Computed values

- YVO₄ (yttrium vanadium oxide) (Cmcm, #63): PBEsol lowest optical phonon at the zone centre (negative if imaginary) 69.52 cm⁻¹
- vulcanite CuTe, +3% biaxial strain in the (001) plane: HSE06+D3(BJ) lowest optical phonon at the zone centre (negative if imaginary) 71.65 cm⁻¹
- Pd-Zn compound Pd₃Zn (Pm-3m, #221), -0.75% biaxial strain in the (001) plane: PBEsol lowest optical phonon at the zone centre (negative if imaginary) 139.5 cm⁻¹
- BeZn4S4Te (R3m), -3.6% uniaxial strain along [11-20]: PBEsol lowest optical phonon at the zone centre (negative if imaginary) 33.56 cm⁻¹